the aqueous cleavage of the Si-N bond of Si(NHSiH3)(OSiH3)(OH)-NHSiH3 (a cluster model of silicon oxynitride) by F⁻, 3 further explicit waters, etchant at 1 mol/L, associative path; ωB97M-V/SMD//B3LYP-D4 (remark: this method missed its lab check); electronic energy of the reactant complex relative to the isolated reactants: -53.6 kJ mol⁻¹; electronic energy of the first transition state (Si-F bond formation) relative to the separated reactants: -32.1 kJ mol⁻¹; E<sub>el</sub>(INT1, adduct) − E<sub>el</sub>(separated reactants): -67.1 kJ mol⁻¹; electronic energy of the second transition state (hydrogen transfer) with respect to the isolated reactants: -12.2 kJ mol⁻¹; electronic energy of the adduct intermediate IM2 with respect to the separated reactants: -20.7 kJ mol⁻¹; electronic energy change from the separated reactants to the third transition state, in which the Si–N bond is cleaved and H is transferred: -12.0 kJ mol⁻¹
a free-standing (001) film of 7 cation layers cut from rutile (P42/mnm) GeO2, bare; r²SCAN+rVV10 (remark: the same calculation in HSE06 missed its lab check; the k-mesh can miss a band edge); ionization energy from the bulk VBM averaged over both surfaces: 7.24 eV
wurtzite-type GaN with lithium substituted on 12.5% and zirconium on 25% of the cation sites, zero stress, one Ga<sub>30</sub>Zr<sub>12</sub>Li<sub>6</sub>N<sub>48</sub> special quasirandom structure (SQS); r²SCAN+rVV10 (remark: not checked against measurements); k<sub>t</sub>^2: 21.5 %
gas-phase insertion pathway from Ta(CH<sub>3</sub>)<sub>3</sub>Cl<sub>2</sub> + SiH<sub>2</sub> to Ta(SiH<sub>2</sub>CH<sub>3</sub>)(CH<sub>3</sub>)<sub>2</sub>Cl<sub>2</sub>; CCSD(T)//ωB97X-D3(BJ) (remark: the same calculation in ωB97M-V missed its lab check on activation energies; a lower saddle may exist; its basis overbinds saddles with such heavy atoms, so the barrier is probably too low); enthalpic barrier at 298 K from infinitely separated reactants along the singlet reaction path: 15.1 kJ mol⁻¹
bare (100) facet of NiO, reaction Ni(acnac)2* + 2 H* (on O) → Ni vacancy holding 2 H + Ni(acnac)2(g) (acnac = 4-iminopent-2-en-2-olate) at a top Ni atom (originally bonded to 5 O), 1.38 nm² supercell; ωB97M-V//r²SCAN+rVV10 (remark: not checked against measurements); ΔE<sub>des</sub> of the etch product: 2.83 eV
isolated Ru adatom on Co(0001) covered with 0.25 ML of O; transition-state theory on r²SCAN+rVV10 (remark: not checked against measurements; functionals disagree on its spin; the added element's arrangement is assumed; the prefactor is assumed, and may be tenfold off); hop frequency per pathway in the easiest direction at 25 °C: 1e+06 s⁻¹; hop frequency per pathway in the easiest direction at 100 °C: 2.9e+07 s⁻¹; hop frequency per pathway in the easiest direction at 250 °C: 1.5e+09 s⁻¹; hop frequency per pathway in the easiest direction at 400 °C: 1.4e+10 s⁻¹
β-Ga2O3 (C2/m), Na migration by the interstitial mechanism, path: the lowest for long-range travel along one line, charge +1; hybrid DFT (HSE06) (remark: not checked against measurements); ΔP<sub>min</sub>, lowest principal value of the transition-state elastic dipole tensor less the orientational average of the ground-state one (P > 0 for expansion): -5.2 eV; ΔP<sub>2</sub> (ΔP<sub>1</sub> ≤ ΔP<sub>2</sub> ≤ ΔP<sub>3</sub>), principal values of the saddle-point elastic dipole minus the orientation-averaged ground-state dipole, positive = expansive: 1.1 eV; largest principal value of the saddle-point elastic dipole tensor relative to the orientationally averaged ground-state dipole tensor (positive for lattice expansion): 6.9 eV
ZnSe (zinc monoselenide), F<sub>Se</sub> center; DD-RSH-CAM (remark: this method missed its lab check); (-1/+1) transition level above the valence band: 2.39 eV; (-1/+1) transition level below the conduction band: 0.69 eV
aqueous [Ti(C2H4NO2)(OH)3(H2O)], distorted octahedral, singlet, ligand bound by 1 amine N and 1 carboxyl O; ligand, in any protonation state: glycinate; B3LYP-D4/C-PCM with no outer waters; harmonic wavenumber of the highest-frequency mode: 3831 cm-1
non-crystalline HfO<sub>2</sub> with 6.7 surface OH groups per square nanometer, reaction O-H* + HfCp(NMe2)3 → O-Hf(C5H5)(NMe2)2* + HNMe2 (HfCp(NMe2)3 = (cyclopentadienyl)tris(dimethylamido)hafnium) at a full inhibitor layer of bis(dimethylamino)dimethylsilane (bound by SiMe2(NMe2)2 + H* → SiC4H12N* + C2H7N; 1.7 per nm²), surface cell area 1.19 nm²; rev-vdW-DF2//r²SCAN+rVV10 (remark: not checked against measurements; one patch of a glass that a learned potential made); transition-state energy referenced to the reactants at infinite separation: 1.51 eV; ΔE‡ (from the adsorbed state): 2.12 eV; TS energy on the inhibited surface relative to that on the uninhibited surface, each at its best site: 2.91 eV
oxygen vacancy, amorphous InGaZnO<sub>4</sub>, 3 K/ps cooling, mean over O sites with In1Ga1Zn1 coordination; DFT (r2SCAN) (remark: a learned potential made the glass; not checked against measurements); energy referenced to the average over O sites, charge +2: 0.12 eV
zinc-blende GaAs (F-43m), P on Ga's site, neutral, 1e20 defects/cm³; HSE06 (partly with r²SCAN force constants) + T-matrix and Boltzmann transport (remark: the same calculation in r2SCAN missed its lab check; from a small supercell, whose images affect the defect strongly; the force constants are rough); mode-averaged phonon scattering rate at 0.5 THz due solely to defect-induced mass disorder: 0.0032 ns⁻¹; mode-averaged phonon scattering rate at 1 THz due solely to defect-induced mass disorder: 0.057 ns⁻¹; mode-averaged phonon scattering rate at 1.5 THz due solely to defect-induced mass disorder: 0.37 ns⁻¹; mode-averaged phonon scattering rate at 2 THz due solely to defect-induced mass disorder: 2.3 ns⁻¹; mode-averaged phonon scattering rate at 3 THz due solely to defect-induced mass disorder: 18 ns⁻¹; mode-averaged phonon scattering rate at 4 THz due solely to defect-induced mass disorder: 3.6 ns⁻¹
aqueous oxidation of the Si-H bond of SiH-H on an edge of a ten-atom cage cut from silicon and capped with H, as on a (100) face (a cluster model of silicon) by H2O2, stepwise oxidation mechanism, 3 additional explicit waters, etchant concentration 1 mol/L; ωB97M-V/C-PCM//B3LYP-D4 (remark: this method missed its lab check); ΔG‡ at 25 °C (maximum rise in G from the reactants or any prior minimum): 142.9 kJ mol⁻¹; common logarithm of the transition-state theory (TST) rate per bond per second in 1 molar etchant at 25 °C: -12.2
one Ne atom on free-standing monolayer h-BN with a triangular nine-atom hole (six B and three N) whose 9 rim atoms each carry one H; r²SCAN+rVV10 (remark: r2SCAN+rVV10 missed its lab check on the few such cases measured; only a gas that has settled in a well meets a barrier); saddle-point energy for passage through the sheet, referenced to the gas phase: -0.038 eV
metal-to-metal interface of fcc Rh(111) with an interfacial O dose of 7.1 × 10¹⁴ at/cm², bottom layer named first, in-plane close-packed rows parallel, upper lead aligned with lower lead; DFT (r2SCAN) (remark: this method missed its lab check; an idealized interface; it has moments that may be an artifact; a lower structure may exist); interface-stack work of separation, weakest plane: 2.49 J/m2
amorphous In-Ga-Zn oxide (In:Ga:Zn = 5:1:6), Zn atom (bonded to 4 O; 2.48 Å from the defect) at interstitial H (charge -1; as a hydroxyl; nearest metals Zn at 2.4 Å, Zn at 2.5 Å, In at 2.5 Å, Zn at 2.5 Å and In at 2.9 Å); HSE06 on r²SCAN geometries (remark: such values missed their lab check; a learned potential made the glass; metals trap two of the electrons, and in HSE06 such forms are almost never as stable as charge +1; includes a lasting rearrangement of the glass); C_Q (e²qQ/h) of ⁶⁷Zn: -17.4 MHz
isolated neutral Nb–I diatomic system, lowest electronic state identified; scalar-relativistic r²SCAN; energy of the next electron configuration found above the lowest at 2.4 Å separation: 0.25 eV
an isolated pair of neutral Cd and Sn atoms, lowest electronic state found, relative to the separate atoms; scalar-relativistic Hartree-Fock (remark: not checked against measurements); interaction energy at a separation of 0.35 Å: 9072.7 eV; interaction energy at a separation of 0.4 Å: 6287.0 eV; interaction energy at a separation of 0.45 Å: 4564.5 eV; interaction energy at a separation of 0.5 Å: 3408.1 eV; interaction energy at a separation of 0.6 Å: 1947.2 eV; interaction energy at a separation of 0.7 Å: 1126.6 eV
gaseous GaH2(NEt2), name: (diethylamido)dihydridogallium; CCSD(T)//ωB97X-D3(BJ); vertical IP: 8.25 eV
amorphous ternary oxide containing indium and zinc in a mole ratio of 1 to 3, Zn atom (bonded to 4 O; to 5 O without the defect; 1.98 Å from the defect) at an O vacancy (charge +2; the missing O was bonded to 1 In and 3 Zn; nearest metals Zn at 2.0 Å, Zn at 2.3 Å, In at 2.6 Å, Zn at 2.7 Å and Zn at 3.3 Å); DFT (r2SCAN) (remark: such values missed their lab check; a learned potential made the glass); C_Q (e²qQ/h) of ⁶⁷Zn: 21.9 MHz; EFG tensor asymmetry: 0.82
amorphous ternary oxide containing indium and zinc in a mole ratio of 2 to 1, O atom (bonded to 1 In and 3 Zn; 3.61 Å from the defect) at interstitial H (charge -1; as a hydroxyl; nearest metals Zn at 2.5 Å, Zn at 2.6 Å, In at 2.6 Å, In at 2.6 Å and In at 2.8 Å); DFT (r2SCAN) (remark: such values missed their lab check; a learned potential made the glass; it may ionize in a larger cell; metals trap two of the electrons, and in HSE06 such forms are almost never as stable as charge +1; includes a lasting rearrangement of the glass; the sign means little, as η is near 1); ¹⁷O quadrupole coupling constant (C_Q): 1.73 MHz; EFG tensor asymmetry: 0.96
bare RuO2(110), reaction aniline → C6H6N* + H* (by C-H scission), 1.18 nm² cell, gas at 10 Pa; transition-state theory on r²SCAN+rVV10 (remark: this method missed its lab check on sticking probabilities; r2SCAN+rVV10's magnetism here may be an artefact; the product can fall back, so it assumes a further step that takes 1 s; with estimated vibrations); base-10 logarithm of the per-site net rate in s⁻¹ at 150 °C, assuming no competing reactions: 0.7; base-10 logarithm of the per-site net rate in s⁻¹ at 250 °C, assuming no competing reactions: 0.6; base-10 logarithm of the per-site net rate in s⁻¹ at 350 °C, assuming no competing reactions: 0.5; base-10 logarithm of the per-site net rate in s⁻¹ at 450 °C, assuming no competing reactions: 0.5
α-Al<sub>2</sub>O<sub>3</sub>(0001) hydroxylated to 15.3 bridge-bonded OH per nm², ordered monolayer of the aminosilane C16H21NSi (O-H* + R-SiMe2(NMe2) → O-SiMe2R* + HNMe2, R = biphenyl-4-yl), 2.04 molecules/nm², 2 per cell; rev-vdW-DF2 (remark: this kind of calculation missed its lab check); monolayer thickness d between the uppermost atoms of the uncoated substrate and of the molecules, neglecting H: 7.0 angstrom
thermal ALD of Ru on Ru(0001) from Ru(PhEt)(chd), then O2, then CH3OH, doses: 10 Pa for 2 s then 100 Pa for 10 s then 100 Pa for 10 s, with 5 s purges, PhEt: ethylbenzene, chd: 1,3-cyclohexadiene; a mean-field microkinetic model on optB88-vdW//rev-vdW-DF2 (worse than guessing on published processes) (remark: this model missed its lab check; the model has no sink for the precursor's carbon, so any that stays limits growth; self-limited growth); net Ru GPC at 200 °C: 1.7 atoms/nm²; net Ru GPC at 300 °C: 2.1 atoms/nm²; net Ru GPC at 400 °C: 1.2 atoms/nm²